Computed values

Compound; System; Theory; Remark; Result
reaction AlH(hfac)* → AlH* + hfac* on Al/Cu-terminated θ-CuAl2(101); hfac: hexafluoroacetylacetonate; r²SCAN+rVV10//rev-vdW-DF2; "the same calculation in rev-vdW-DF2 missed its lab check; the saddle has no imaginary mode on a rigid slab"; activation barrier from the adsorbed reactant 1.43 eV
the reaction H2* → 2 H* on Si-terminated NiSi2(111) precovered with 7.8 Cl per nm²; 1.15 nm² cell; RPBE//rev-vdW-DF2; "a stray imaginary mode, so a lower structure may lie near; DFT didn't follow the whole path"; "activation barrier from the adsorbed reactant 1.44 eV; reverse activation barrier from the separately adsorbed products 0.90 eV; energy of the transition state relative to the gas-phase reactant 1.45 eV"
dissociation of adsorbed CH2CH into adsorbed C2H2 and adsorbed H on the Si-terminated (021) surface of ZrSi2 (c < a < b setting); -; rev-vdW-DF2; this method missed its lab check; activation barrier from the adsorbed reactant 0.87 eV
reaction MoCp(CO)2(NO)* → MoCp(CO)(NO)* + CO* on Mo(321) precovered with 10.8 H per nm²; 1.67 nm² cell; optB88-vdW//rev-vdW-DF2; "the same calculation in rev-vdW-DF2 missed its lab check on clean surfaces' barriers; an adsorbed state may be short-lived"; activation barrier from the adsorbed reactant 0.51 eV
reaction Ni(dmap)2* → Ni(dmap)* + dmap* on Al-terminated NiAl(100); dmap: 1-dimethylamino-2-propoxide; rev-vdW-DF2; "this method missed its lab check; a bond is so stretched that an adsorbate may be little more than its pieces"; activation barrier from the adsorbed reactant 0.18 eV
cleavage of CH3CHCHC(CH3)O* into CH3CCHC(CH3)O* and H* on Al/Cu-terminated η2-CuAl(001) (setting with b shortest and a longest); -; RPBE//rev-vdW-DF2; -; "activation barrier from the adsorbed reactant 1.33 eV; energy of the transition state relative to the gas-phase reactant -0.26 eV"
reaction Rh(acac)* → Rh* + acac* on Rh(100); acac: acetylacetonate; optB88-vdW//rev-vdW-DF2; "the same calculation in rev-vdW-DF2 missed its lab check; the barrier may be too low, as DFT didn't follow the whole path"; activation barrier from the adsorbed reactant 0.84 eV
Si2H6(ads) → 2 SiH3(ads) on Ru(0001) with 5.9 preadsorbed Cl atoms per nm²; 1.02 nm² cell; rev-vdW-DF2; "this method missed its lab check on clean surfaces' barriers; an adsorbate has partly split; it may split as it lands; the barrier may be too low, as DFT didn't follow the whole path"; activation barrier from the adsorbed reactant 0.42 eV
reaction NiCp(NO)* → Ni(NO)* + (Cp)* on Ni/Si-terminated NiSi(111) precovered with 2.6 Si per nm²; 1.16 nm² cell; r²SCAN+rVV10//rev-vdW-DF2; "the same calculation in rev-vdW-DF2 missed its lab check on clean surfaces' barriers; an adsorbed state may be short-lived; the path may rise further; only an estimate, as no saddle converged"; activation barrier from the adsorbed reactant 1.13 eV
the reaction SiBr2N(CH3)2* → N(CH3)2* + SiBr2* on Si/Ti-terminated C54-TiSi2(131) (axes a < b < c); -; RPBE//rev-vdW-DF2; "a bond is so stretched that an adsorbate may be little more than its pieces; only an estimate, as no saddle converged; a reactant or product has no intact minimum; further bonds break past the saddle"; activation barrier from the adsorbed reactant 0.75 eV
the reaction Ir(hfac)(CO)2* → Ir(hfac)(CO)* + CO* on Ir(111) precovered with 5.0 O per nm²; 1.61 nm² cell, hfac: hexafluoroacetylacetonate; r²SCAN+rVV10//rev-vdW-DF2; the same calculation in rev-vdW-DF2 missed its lab check on clean surfaces' barriers; "activation barrier from the adsorbed reactant 0.49 eV; energy of the transition state relative to the gas-phase reactant -2.58 eV; energy of the transition state less that on the clean surface, both relative to the gas 0.76 eV"
RuH2(PF3)3* dissociation to RuH(PF3)3* + H* on the RuAl(110) surface exposing both Al and Ru; -; RPBE//rev-vdW-DF2; -; activation barrier from the adsorbed reactant 0.03 eV
step Co(CH3C(O)CC(CH3)O)* → Co* + CH3C(O)CC(CH3)O* on the (110) face of CoSi2, Co/Si-terminated; -; optB88-vdW//rev-vdW-DF2; "the same calculation in rev-vdW-DF2 missed its lab check; the barrier may be too low, as DFT didn't follow the whole path"; activation barrier from the adsorbed reactant 0.30 eV
CH3CCHCCH3(ads) → CH3CCHCCH2(ads) + H(ads) on Al-terminated Ni2Al3(10-11); -; rev-vdW-DF2; this method missed its lab check; activation barrier from the adsorbed reactant 1.08 eV
C2H4* dissociation to CH2CH* + H* on the HfN(100) surface exposing both Hf and N; -; rev-vdW-DF2; this method missed its lab check; "activation barrier from the adsorbed reactant 0.94 eV; energy of the transition state relative to the gas-phase reactant -0.04 eV"
reaction HF* → F* + H* on Si-terminated tetragonal MoSi2(112) precovered with 9.7 F per nm²; 1.24 nm² cell; optB88-vdW//rev-vdW-DF2; "the same calculation in rev-vdW-DF2 missed its lab check on clean surfaces' barriers; the surface itself rearranges; may include a further rebuilding of the surface"; "activation barrier from the adsorbed reactant 0.69 eV; reverse activation barrier from the separately adsorbed products 1.55 eV; energy of the transition state relative to the gas-phase reactant 0.34 eV; energy of the transition state less that on the clean surface, both relative to the gas 0.24 eV"
reaction Ni(CH2CHCH2)2* → Ni(CH2CHCH2)(CH2CCH2)* + H* on Ni-terminated δ-Ni2Si(100) (axes b < a < c) precovered with 7.6 H per nm²; 1.05 nm² cell; optB88-vdW//rev-vdW-DF2; "the same calculation in rev-vdW-DF2 missed its lab check on clean surfaces' barriers; the layer rearranges into a higher form than its reference, and a lower one may exist; the barrier may be too low, as DFT didn't follow the whole path"; "activation barrier from the adsorbed reactant 1.11 eV; energy of the transition state relative to the gas-phase reactant -1.33 eV"
adsorbed SiCl4 → adsorbed SiCl3 + adsorbed Cl on Co/Si-terminated CoSi(100) bearing 3.2 Me-amd ligands per nm²; 1.56 nm² cell, Me-amd: N,N'-dimethylacetamidinate; RPBE//rev-vdW-DF2; "the layer has a lower arrangement that the search missed; the barrier may be too low, as DFT didn't follow the whole path; a lower path may have been missed"; activation barrier from the adsorbed reactant 1.58 eV
the reaction MoBr4* → MoBr3* + Br* on Si-terminated Mo3Si(110) precovered with 5.9 I per nm²; 1.35 nm² cell; optB88-vdW//rev-vdW-DF2; "the same calculation in rev-vdW-DF2 missed its lab check on clean surfaces' barriers; an adsorbed state may be short-lived"; activation barrier from the adsorbed reactant 0.57 eV
reaction Si(CH3)2(OCH(CH2N(CH3)2)(CH3))* → Si(CH3)(OCH(CH2N(CH3)2)(CH3))* + CH3* on Ni(111); -; rev-vdW-DF2; this method missed its lab check; activation barrier from the adsorbed reactant 0.53 eV
Zr(CH3)F3* → ZrF3* + CH3* on D0₂₃ ZrAl3(110) (Al-terminated); -; rev-vdW-DF2; this method missed its lab check; activation barrier from the adsorbed reactant 1.00 eV
surface reaction SiCl2N(CH3)2* → N(CH3)2* + SiCl2* on the Si termination of HfSi(210) indexed with b < c < a; -; RPBE//rev-vdW-DF2; -; activation barrier from the adsorbed reactant 0.58 eV
the reaction SiClI* → SiCl* + I* on Si-terminated Mo5Si3(110); -; rev-vdW-DF2; this method missed its lab check; activation barrier from the adsorbed reactant 0.28 eV
Al(CH3)2Cl* → Al(CH3)Cl* + CH3* on F-precovered, Al-terminated Al3Ta(110) (15.1 F/nm²); 1.4 nm² cell; RPBE//rev-vdW-DF2; "the surface itself rearranges; the layer rearranges into a lower form than its reference; the layer has a lower arrangement that the search missed; the saddle has no imaginary mode on a rigid slab; counts from the reactant's rearranged layer; the search may have missed a lower arrangement of the layer; may include a further rebuilding of the surface"; activation barrier from the adsorbed reactant 2.33 eV